Calculated properties

La6N2O2SeS3 (space group Cm) | PBEsol | max. Γ phonon freq. (computed cell): 526.1 1/cm | energy of mixing ΔE_mix (reference states: La3NOS2 and La3NOSe2, both in space group C2/m): 9.067 meV atom⁻¹
SnGeO4 (space group P21/c) | r2SCAN | max. Γ phonon freq. (computed cell): 727.7 1/cm | energy of mixing ΔE_mix (reference states: SnO2 and GeO2, both in space group Pa-3): -3.291 meV atom⁻¹
Ag2Al2TeSe3 (space group Pm) | r2SCAN | max. Γ phonon freq. (computed cell): 426.1 1/cm | energy of mixing ΔE_mix (reference states: AgAlTe2 and AgAlSe2, both in space group Pmn21): 11.35 meV atom⁻¹
CsLiTeBrCl5 (space group P1) | r2SCAN | max. Γ phonon freq. (computed cell): 298.8 1/cm | energy of mixing ΔE_mix (reference states: CsLiTeCl6 and CsLiTeBr6, both in space group P312): -1.836 meV atom⁻¹
Al2Ga3N4P (space group Imm2) | r2SCAN | max. Γ phonon freq. (computed cell): 728.2 1/cm | energy of mixing ΔE_mix (reference states: Al5N4P and Ga5N4P, both in space group Imm2): 7.336 meV atom⁻¹
YBiO2Se (space group I4mm) | PBEsol | max. Γ phonon freq. (computed cell): 564.1 1/cm
RbAsCl3F (space group P1) | PBEsol | max. Γ phonon freq. (computed cell): 622.3 1/cm | energy of mixing ΔE_mix (reference states: RbAsF4 and RbAsCl4, both in space group C2): 0.913 meV atom⁻¹
RbPS2 (space group Cc) | HSE06 | max. Γ phonon freq. (computed cell): 582.3 1/cm